At the PBEsol level, Cl substituting for Al at the Σ5 (310)[001] symmetric tilt grain boundary in CsCl-type NiAl (1.29 solute atoms per nm²) (remark: not checked against measurements) shows a segregation energy relative to the equivalent site in bulk NiAl (negative if bound), most stable site of -1.84 eV.